{"compound": "In₂O₃ (amorphous)", "system": "O atom (neighbours In at 2.13 Å (which has 6 O), In at 2.19 Å (6 O), In at 2.25 Å (6 O), In at 2.28 Å (6 O)), quenched sample no. 7, free of defects", "method": "r²SCAN ΔSCF", "remark": "not checked against measurements; a learned potential made the glass", "O 1s chemical shift in binding energy, referenced to the average of all O sites in the defect-free film [eV]": -0.31}
{"compound": "tetragonal IrO₂", "space_group": "P4₂/mnm, No. 136", "system": "one He atom captured by the Ir monovacancy, 6-fold O-coordinated He, E_f(V_Ir) included, relative to He(g) and removed Ir in its elemental phase", "method": "RPBE on rescaled r²SCAN geometries", "remark": "not checked against measurements", "solution energy without ZPE correction [eV]": 3.44, "E_sol incl. r2SCAN ZPE [eV]": 3.54}
{"compound": "amorphous Ga-Zn oxide (Ga:Zn = 5:1)", "system": "O atom (bonded to 3 Ga at 1.87 to 1.93 Å), defect-free, quenched sample 3", "method": "r²SCAN with semicore states", "remark": "such values missed their lab check; a learned potential made the glass", "electric quadrupole coupling constant C_Q of the O-17 nucleus [MHz]": 5.61}
{"compound": "one monolayer of PbSnSe₂ in the SnS structure type, oriented with Sn,Se above and Pb,Se below", "system": "optimized from a polar starting geometry", "method": "HSE06 on r²SCAN+rVV10 geometries", "remark": "not checked against measurements", "E_VBM − E_vac,above at k = 0.83·ΓX [eV]": -4.866, "conduction band minimum at 0.84 of the way along Γ–Y relative to the top vacuum level [eV]": -3.298}
{"compound": "a-SiO_x with x = 1.5 (simulation cell: Si₄₄O₆₆)", "system": "reaction Si-O + NH3 → Si-NH2 + H-O of one molecule with one Si-O bond, at one 1.63 Å bond picked for a low transition state, with the attacked Si bonded to 3 O and 1 Si, and the leaving O to 2 Si at an angle of 157° to the bond, with the molecule beside it, before it reacts", "method": "r²SCAN+rVV10", "remark": "the glass is a bond-switching model", "Si–O distance for the scissile bond (attacked to departing atom) [angstrom]": 1.63, "distance from the molecule-derived N to the attacked Si site [angstrom]": 4.93, "r(N_mol···H_transferred) [angstrom]": 1.02, "O(leaving)–H(transferred) distance [angstrom]": 5.10}
{"compound": "an O vacancy with added 2 H near the interface of SiO2 on GaN(1-100)", "system": "0.7 Å into the amorphous SiO2 from interface 1", "method": "HISS", "remark": "one site in one model; the passivant doesn't stay bonded at the defect; not checked against measurements", "binding energy relative to 2 free H atoms (positive if bound), Fermi level at the VBM of GaN [eV]": 8.17}
{"compound": "SiO₂/Si(001) stack (structure 3)", "system": "O atom (bonded to 2 Si at 1.60 Å with an angle of 156°; 3.2 Å from the defect's centre; 4.6 Å into the amorphous SiO2 from the other interface) at an O dangling bond (backed by one Si) with Cl in place of the O (charge 0; 5.5 Å into the amorphous SiO2 from the interface) in a stack", "method": "PBEsol ΔSCF on HSE06 geometries", "remark": "atoms' shifts narrowly missed their lab check; one small model of the interface", "O 1s BE shift (reference: mean peak position inside the amorphous SiO₂, defect absent) [eV]": -0.12, "initial-state component of the O 1s binding-energy shift, referenced to the average peak position inside the pristine a-SiO₂ [eV]": -0.08, "total minus initial-state O 1s BE shift, both measured from the mean line inside the amorphous SiO₂ with the defect absent [eV]": -0.04}
{"compound": "H-decorated N_Si near the (001) Si–HfO₂ interface", "system": "1.8 Å inside the Si from interface 1, where its top (001) surface meets HfO₂", "method": "HISS", "remark": "one site in one model; includes a wider rearrangement of the stack; its depth differs with its charge; not checked against measurements", "ΔE_rxn for passivation (ref. molecular H₂, EF at Si midgap, neg. = exothermic) [eV]": -1.46}
{"compound": "gaseous HfBr", "system": "name: hafnium monobromide", "method": "binary-encounter-Bethe (BEB) theory on G0W0 levels//ωB97X-D3(BJ)", "remark": "not checked against measurements", "total electron impact ionisation cross-section at 50 eV [Å²]": 11.1, "total electron impact ionisation cross-section at 70 eV [Å²]": 10.7, "total electron impact ionisation cross-section at 100 eV [Å²]": 9.78, "total electron impact ionisation cross-section at 200 eV [Å²]": 7.14, "total electron impact ionisation cross-section at 500 eV [Å²]": 3.95, "total electron impact ionisation cross-section at 1000 eV [Å²]": 2.34}
{"compound": "AlN", "system": "silicon–germanium defect pair (Si_Al–Ge_Al), charge 0, atom: Ge with 3 N at 2.00 to 2.02 Å, part of the defect", "method": "r²SCAN ΔSCF", "remark": "such values missed their lab check", "Ge 2p BE shift referenced to the germanium-on-aluminum defect with charge +1 [eV]": -2.23, "initial-state Ge 2p binding-energy shift with respect to the Ge_Al defect with charge +1 [eV]": -2.03, "final-state screening term in ΔEB(Ge 2p) relative to Ge_Al(q = +1) [eV]": -0.20}
{"compound": "hydroxylated α-cristobalite SiO₂(101) (single silanols, 4.9 OH/nm²)", "system": "band of the Si-O stretch of OH bonded to Si (mixed with the motion of the slab's own bonds; one mode per cell) at the reacting site after the step O-HfCl3* + H2 → O-HfHCl2* + HCl (earlier: HfCl4 binds at O-H and loses Cl as HCl), A_cell = 1.6 nm²", "method": "PBEsol", "remark": "not checked against measurements; the product may have lower forms", "infrared band strength per cell for out-of-plane polarisation [km/mol]": 8.2}
{"compound": "H₃O⁺-promoted hydrolysis of the Si–O bond in the Al silicate model cluster Si(OH)₃-OAl(OH)₂(H₂O) in water", "system": "associative attack at 1 molar etchant, with 3 more water molecules included explicitly", "method": "ωB97M-V/SMD//B3LYP-D4", "remark": "this method missed its lab check; includes the metal's uptake of water; the metal may hold too few waters; forms with a further bridge, which can be much lower, were left out", "reactant complex (RC) electronic energy relative to infinitely separated reactants [kJ mol⁻¹]": -107.7, "electronic energy of INT1 (adduct) relative to the isolated reactants [kJ mol⁻¹]": -47.8, "ΔE(TS2, H transfer) relative to separated reactants [kJ mol⁻¹]": -48.9, "electronic energy ΔE of intermediate 2 (adduct) referenced to the free reactants [kJ mol⁻¹]": -83.2, "ΔEel of the Si–O bond-breaking transition state TS3 vs. separated reactants [kJ mol⁻¹]": -57.1}
{"compound": "gaseous MoBr2(CO)", "system": "name: dibromo(carbonyl)molybdenum", "method": "binary-encounter-Bethe (BEB) theory on G0W0 levels//ωB97X-D3(BJ)", "remark": "not checked against measurements", "Maxwellian-averaged ionization rate coefficient at an electron temperature of 2 eV [m³/s]": 7.6e-16, "Maxwellian-averaged ionization rate coefficient at an electron temperature of 3 eV [m³/s]": 5.5e-15, "Maxwellian-averaged ionization rate coefficient at an electron temperature of 5 eV [m³/s]": 3.1e-14, "Maxwellian-averaged ionization rate coefficient at an electron temperature of 10 eV [m³/s]": 1.4e-13}
{"compound": "the aqueous oxidation of the Si-Si bond of SiF2-Si on an edge of a ten-atom cage cut from silicon and capped with H, as on a (100) face (a cluster model of silicon) by ClO⁻", "system": "3 further explicit waters, etchant at 1 mol/L, one-step oxidation", "method": "r²SCAN-D4/SMD//B3LYP-D4", "remark": "this method missed its lab check; in ωB97M-V/SMD it lies below a neighboring minimum, so is no barrier from that side", "Gibbs energy of the transition state relative to the separated reactants (2 Si-O bonds form, Si-Si breaks and O-Cl breaks, 25 °C) [kJ/mol]": 30.7}
{"compound": "gaseous Fe(iPr-amd)2", "system": "name: bis(N,N'-diisopropylacetamidinato)iron", "method": "ωB97M-V//ωB97X-D3(BJ)", "remark": "not checked against measurements; more diffuse functions might bind the anion more; the ion is at best metastable", "EA_ad [eV]": -0.28, "first VDE of the corresponding monoanion [eV]": 0.02}
{"compound": "O-site vacancy in a low-density amorphous InGaZnO₄ model (5.24 g/cm³)", "system": "realization no. 6 of the 168-atom cell", "method": "HSE06 (relaxed in HSE06) + transition-state theory with r²SCAN prefactors", "remark": "a learned potential made the glass; not checked against measurements; corrected for the glass's own relaxation", "log10 of the diffusion pre-exponential factor D0 in cm²/s, charge state +2, 100 to 400 °C": 0.3}
{"compound": "surface decomposition of C₂H₄* to CH₂CH* + H* on the Al termination of Ni₂Al₃(101̄1)", "method": "harmonic transition-state theory on r²SCAN+rVV10//rev-vdW-DF2", "remark": "the same calculation in rev-vdW-DF2 missed its lab check on barriers", "log10 of the rate constant of the forward reaction in s⁻¹ at 200 °C": -0.5, "log10 of the rate constant of the forward reaction in s⁻¹ at 300 °C": 1.9, "log10 of the rate constant of the forward reaction in s⁻¹ at 400 °C": 3.6, "lg(k_rev/s⁻¹) at 300 °C, site-normalised, unit coverages": 3.2, "reactive sticking coefficient at 300 °C (log10)": -0.1}
{"compound": "OH/H-terminated Ge(100)-(2×1) (one of each per dimer, all OH on the same side of the dimer row)", "system": "band of the Hf-O stretch of O bonded to Ge and Hf (mixed with the motion of the slab's own bonds; Ge-O stretch of O bonded to Ge and Hf; 2 modes per cell) at the reacting site after the step O-H* + Hf(NEtMe)4 → O-Hf(NEtMe)3* + HNEtMe, A_cell = 1.3 nm²", "method": "r²SCAN+rVV10", "remark": "the product may have lower forms", "harmonic band position averaged over modes with intensities as weights [cm⁻¹]": 323, "harmonic frequency with H replaced by D [cm⁻¹]": 306}
{"compound": "hydroxylated anatase TiO₂(001) surface (4.7 terminal OH/nm²)", "system": "Ti atom (in Br3Ti; bonded to 3 Br, and to 2 O of the surface) of the adsorbed product of the step O-H* + TiBr4 → O-TiBr3* + HBr, coverage 0.78 × 10¹⁴ cm⁻²", "method": "r²SCAN ΔSCF on r²SCAN+rVV10 geometries", "remark": "its lab check passed, but had no case like this; the real surface's full reconstruction is left out; its calibration, in a metal, may not carry over; the product may have lower forms; less sure for a transition metal in a compound", "EB(Ti 2p3/2) (adsorbate-free surface E_vac = 0, calibrated to one experimental line) [eV]": 463.02}
{"compound": "α-Al₂O₃(0001) slab with a fluorinated surface holding 10.2 F per nm²", "system": "reaction Al(DME)* + 3 F* → Al vacancy + AlF3(DME)(g) (DME = 1,2-dimethoxyethane) at a top Al atom (originally bonded to 3 F and 3 O), 1.37 nm² supercell with the surface rebuilt", "method": "ωB97M-V//r²SCAN+rVV10", "remark": "not checked against measurements; a state may be metastable; the surface has many rebuilt forms, and lower ones may exist", "desorption energy (E_des) of the etch product [eV]": 5.49}
{"compound": "the reaction C2H4* → 2 CH2* on Al-terminated D023-ZrAl3(110)", "method": "optB88-vdW//rev-vdW-DF2", "remark": "not checked against measurements", "reaction energy at infinite separation of the adsorbed species [eV]": -0.62}
{"compound": "Ir(111), with a quarter layer of O in fcc hollows (2×2)", "system": "C atom (bonded to 3 H and N; C-N 1.45 Å; one of 2 alike) of intact adsorbed Ta(NMe2)5, coverage 0.98 per nm²", "method": "RPBE ΔSCF on r²SCAN+rVV10 geometries", "remark": "not checked against measurements; at best metastable, as a reacted form is lower", "C 1s XPS chemical shift vs. C bonded to 3 H and N in gas-phase Ta[N(CH3)2]5 (adsorbate-free surface work function added) [eV]": -0.27}
{"compound": "wz-ZnO:Li,Sc with 16.7% Li and 16.7% Sc as percentages of all cation sites", "system": "0 GPa, one Zn₃₂Li₈Sc₈O₄₈ quasirandom supercell, spatially uniform +P to −P switching through P6_3/mmc", "method": "r2SCAN", "remark": "the same calculation in r2SCAN+rVV10 missed its lab check; real films switch at far lower fields", "theoretical intrinsic coercivity from the steepest slope of the polarization-reversal path, forward [MV/cm]": 6.1, "intrinsic coercive field from the maximum slope of the switching path, backward [MV/cm]": 4.9}
{"compound": "CCHCH₂CHCCHCO(ads) → CCHCH₂CHCCHC(ads) + O(ads) on the Pt(111) surface", "method": "harmonic transition-state theory on rev-vdW-DF2", "remark": "this method missed its lab check on barriers", "log10 of the rate constant of the forward reaction in s⁻¹ at 200 °C": -15.8, "log10 of the rate constant of the forward reaction in s⁻¹ at 300 °C": -10.8, "log10 of the rate constant of the forward reaction in s⁻¹ at 400 °C": -7.3, "lg(k_rev/s⁻¹) at 300 °C, site-normalised, unit coverages": -0.3}